Computed values

Q: What does WC give for a niobium atom occupying a calcium lattice site (Nb_{Ca}) in cubic CaF2 (12.5% Nb) (remark: doubtful: the cell's symmetry or starting geometry may have kept it from a lower structure)?
A: The computed energy gap between occupied and unoccupied states is 0.000 eV.

Task: estimate the DFT-PBEsol result for ZrTiAs2Te2 in Imm2.
Answer: density of electronic states g(E) within roughly 0.4 eV on either side of the Fermi level 0.214 states/eV per atom

Q: What does DFT-PBEsol give for a neutral cobalt vacancy defect (Vac_{Co}) (next to 2 Co, 4 Fe, 4 Mn and 2 Ni) in Mn2Fe3Co2Ni3 in Pm, No. 6 (30-atom cell, from the pure elements) (remark: doubtful)?
A: The E_form is 1.75 eV.

Q: What does PBEsol+SOC give for a (110) slab of FeCo4Al3 in P4/mmm, No. 123 (4.0 Å film)?
A: The density of electronic states g(E) within roughly 0.2 eV on either side of the Fermi level is 1.249 states/eV per atom, the maximum local spin moment is 2.693 Bohr magnetons and the largest absolute orbital contribution to an atom's magnetic moment is 0.087 Bohr magnetons.

Q: What does DFT-r2SCAN give for a neutral Sn vacancy in K2CdSn in Cmcm (32-atom cell) (remark: doubtful: the moment doesn't fit the electron count, so bands are partly filled on this k-mesh)?
A: The net spin magnetisation per cell is 0.746 Bohr magnetons and the maximum local spin moment is 0.048 Bohr magnetons.

Task: estimate the vdW-DF3-opt2 result for a (010) slab of AgCdInSe3 in Cm, No. 8 (8.5 Å film).
Answer: CBM depth below vacuum 4.70 eV

Q: What does DFT-PBEsol give for a titanium atom occupying a molybdenum lattice site (Ti_{Mo}) (next to 7 Mo, 6 Nb and 1 V) in NbVMo3 in C2/c, No. 15 (1 in 18)?
A: The density of electronic states g(E) within roughly 0.4 eV on either side of the Fermi level is 0.705 states/eV per atom.

Q: What does r²SCAN+rVV10 give for a (110) slab of W2Pt3Pd in Pmm2, No. 25 (9.0 Å film)?
A: The vacuum work function is 5.37 eV.

Task: estimate the DFT-r2SCAN result for TiNb2Ga4 in I4/mmm, No. 139.
Answer: density of electronic states g(E) within roughly 0.2 eV on either side of the Fermi level 0.281 states/eV per atom

Task: estimate the DFT-HSE06 result for a chromium atom occupying a cadmium lattice site (Cr_{Cd}) in wurtz-stannite Cu2CdSiS4 (1 in 4).
Answer: computed largest Eg near the Fermi energy 1.584 eV, computed energy gap between occupied and unoccupied states 1.584 eV, net spin magnetisation per cell 4 Bohr magnetons and maximum local spin moment 3.560 Bohr magnetons
In the lab, undoped Cu2CdSiS4 (wurtz-stannite, Pmn21) shows a band gap of 2.45 eV (300 K, indirect).

Q: What does TM give for ordered BaY2Se1.5S1.5 in C2/m, No. 12?
A: The density of electronic states g(E) within roughly 0.4 eV on either side of the Fermi level is 0.409 states/eV per atom.

Task: estimate the PET-OMat-S (machine-learned potential) result for ordered Sn2CdTe2.5S0.5 in Cmmm, No. 65.
Answer: Debye temperature from elastic constants 182.4 K

Task: estimate the mBEEF result for V substituting for W in β-WB in Cmcm (1 in 14).
Answer: density of electronic states g(E) within roughly 0.4 eV on either side of the Fermi level 0.377 states/eV per atom

Q: What does SevenNet-0 (machine-learned potential) give for Mg3CdPt6Si2 in R3m?
A: The Hill shear modulus is 27.43 GPa, the aggregate Young's modulus Y (VRH) is 77.31 GPa, the frequency of the highest optical mode at Γ in the computed cell is 353.1 cm^-1, the energy of mixing ΔE_mix (reference states: Mg2Pt3Si and Cd2Pt3Si, both in space group R-3m) is -5.620 meV/atom, the VRH Poisson's ratio is 0.409 and the polycrystalline longitudinal elastic wave velocity vl is 3.883 km s⁻¹.

Q: What does r²SCAN0 give for a neutral Te-on-Se antisite (site 1 of 3) in CdZn6Se3Te4 in R3m (42-atom cell)?
A: The computed largest Eg near the Fermi energy is 2.056 eV and the computed energy gap between occupied and unoccupied states is 2.056 eV.

Q: What does DFT-HSE06 give for a rhodium atom occupying a cobalt lattice site (Rh_{Co}) in TaCoCuAl in F-43m, No. 216 (1 in 8)?
A: The computed largest Eg near the Fermi energy is 0.343 eV and the computed energy gap between occupied and unoccupied states is 0.343 eV.